{"formula": "bare Mo(110)", "case": "C atom (bonded to 3 H and Al; one of 2 alike) of intact adsorbed AlMe2Cl, coverage 0.89 per nm²", "xc": "r2SCAN ΔSCF on r2SCAN+rVV10 geometries", "remark": "not checked against measurements; at best metastable, as a reacted form is lower", "core-level C 1s binding-energy shift (relative to C bonded to 3 H and Al in gaseous AlMe2Cl, after adding the adsorbate-free surface's work function) [eV]": -1.80, "initial-state part of the C 1s shift (relative to C bonded to 3 H and Al in gaseous AlMe2Cl, after adding the adsorbate-free surface's work function) [eV]": 1.00, "final-state (screening) part of the C 1s shift (relative to C bonded to 3 H and Al in gaseous AlMe2Cl, after adding the adsorbate-free surface's work function) [eV]": -2.80}
{"formula": "GaEt3 adsorbed on bare NiSi(010), in the setting Pnma, whose b is the shortest axis", "case": "coverage 0.89 per nm², intact", "xc": "rev-vdW-DF2", "remark": "not checked against measurements; may include a relaxation of the slab itself; partly dissociated, with a bond stretched by over 18%; the thin slab distorts; the surface is metastable, as it has a lower form; at best metastable, as a reacted form is lower in r2SCAN+rVV10", "adsorption energy (negative if bound) [eV]": -1.33}
{"formula": "surface reaction cyclo[C(CHC)CHCHCHCH](a) → CHCHC(CHC)CHCH(a) on the Ni(111) facet", "xc": "harmonic transition-state theory on rev-vdW-DF2", "remark": "this method missed its lab check on barriers", "log10 of the forward rate constant in s⁻¹ (200 °C)": 3.1, "log10 of the forward rate constant in s⁻¹ (300 °C)": 4.8, "log10 of the forward rate constant in s⁻¹ (400 °C)": 6.0, "log10 of the backward rate constant in s⁻¹ (300 °C)": 10.6}
{"formula": "bimolecular gas-phase exchange RuOF₄ + AlH₃ → RuH(O)F₃ + AlH₂F", "xc": "CCSD(T)//ωB97X-D3(BJ)", "remark": "not checked against measurements; a species has a lower, rearranged form", "reaction enthalpy at 298 K [kJ/mol]": -234.1}